{"compound": "ZrTiO₄", "space_group": "Pmmn", "method": "DFT-LDA", "electron band mass [m_0]": 0.84}
{"compound": "GeSiO₄", "space_group": "Cmmm", "system": "uniaxially strained by -2.4% along [100]", "method": "DFT (PBEsol)", "total (electronic + ionic) dielectric constant": 12.3}